First-principles data

* Pr3IrTe2 in C2/m: RPBE RPBE adsorption energy of N -0.51 eV
* Y2NiOs3Si4 in P-4m2: DFT (r2SCAN) magnetic moment per atom 0.00 μ_B/atom
* Ti4Ge3 in I-43d, No. 220: r²SCAN, harmonic frequency of the lowest-lying optic mode at the Brillouin-zone centre (r²SCAN, imaginary taken as negative) 120 1/cm, r2SCAN maximum zone-center phonon frequency without the nonanalytic correction 295 1/cm, r2SCAN minimum phonon frequency ω_min over cell-doubling modes (< 0 if imaginary) 84 1/cm, frequency of the most unstable phonon mode from r2SCAN (negative, or 0 if all modes are stable) 0 1/cm, phonon cutoff frequency from r2SCAN 297 1/cm, average phonon frequency (r2SCAN) 204 1/cm
* NiSn2 in Fm-3m: DFT (r2SCAN) ρ_calc 8.15 g/cc, energy above the convex hull of competing phases 11 meV per atom, cohesive energy of the solid 3.82 eV per atom, electronic density of states at the Fermi level N(EF) 0.37 per eV per atom
* YZrCu2As3 in R3m: DFT (r2SCAN) K0 104 GPa
* Dy3CdO2(BH4)2Br4F in P3, No. 143, (0001) face, against: GaAs: HSE06, as a correction to r²SCAN+rVV10 (remark: 4f levels left out) ionisation energy calculated with HSE06 7.94 eV, electron affinity (EA) from the HSE06 hybrid functional 3.25 eV
* Sm2MgZrO6 in P21/c: hybrid DFT (HSE06) E_f -3.42 eV per atom
* BaFe10Ge5 in P4/m, No. 83: DFT (r2SCAN) shear modulus 41 GPa, Young's modulus E 107 GPa
* PbNd4Te3 in I4/mmm, No. 139: r²SCAN+rVV10 (remark: 4f moments left out) magnetic moment per atom 0.00 μ_B/atom
* Sm2SiO4(SeO4) in P-1, No. 2: hybrid DFT (HSE06) (remark: 4f levels left out) calculated bandgap 4.63 eV
* HfZr2P in P42/n, No. 86, (101) face: DFT (r2SCAN) electron work function 3.51 eV
* PdAu10ZnTl6As4P8 in Pm, No. 6: DFT-LDA average volume per atom 20.9 Å3/atom
* CuTaW3Mo3S14 in R3: r²SCAN+rVV10 calculated bandgap 1.03 eV
* MnW7O24 in P-1, No. 2: r²SCAN+U average volume per atom 13.1 Å3/atom
* RbTaN2 in P4/nmm, No. 129, (001) face: r²SCAN+rVV10 ionization potential 2.49 eV
* CsHf2N3 in Cmc21, No. 36: hybrid DFT (HSE06) calculated direct band gap 3.19 eV